1. H$_3$PO$_4$-mediated Si–O bond hydrolysis in Si(OH)$_3$–OSi(OH)$_3$ (SiO$_2$ cluster model) in water, 3 additional explicit water molecules, 1 M etchant, associative mechanism: ωB97M-V/C-PCM//B3LYP-D4 (remark: this method missed its lab check; a structure keeps a stray imaginary mode) Gibbs energy of the second intermediate relative to the separated reactants (adduct, 25 °C) 82.9 kJ/mol
2. aqueous Si-Ge scission with HF$_2$⁻ as the etching species (Si(GeH$_3$)$_2$(OH)-GeH$_3$ cluster for SiGe), 3 additional explicit water molecules, 1 M etchant, associative mechanism: PBE0-D3(BJ)/SMD//B3LYP-D4 (remark: this method missed its lab check; a structure keeps a stray imaginary mode) Gibbs energy of the second intermediate relative to the separated reactants (with the bond broken and a new group on the center, 25 °C) 49.1 kJ/mol
3. HF/AcOH-induced Si–O scission in Si(OH)$_3$-OSiH$_3$ (a cluster mimicking SiO$_2$) in aqueous medium, associative route in 1 M pre-associated etchant with 3 extra explicit solvent waters: PBE0-D3(BJ)/SMD//B3LYP-D4 (remark: this method missed its lab check; a structure keeps a stray imaginary mode) Gibbs energy of the second intermediate relative to the separated reactants (adduct, 25 °C) 20.4 kJ/mol
4. aqueous cleavage of the Si-N bond of SiH-NH at a corner of the cage Si4(NH)6, whose other corners bear H (a cluster model of silicon nitride) by acid hydrolysis with H3O⁺, 3 additional explicit water molecules, 1 M etchant, associative mechanism: ωB97M-V/SMD//B3LYP-D4 (remark: this method missed its lab check; a structure keeps a stray imaginary mode) Gibbs energy of the second intermediate relative to the separated reactants (adduct, 25 °C) -25.3 kJ/mol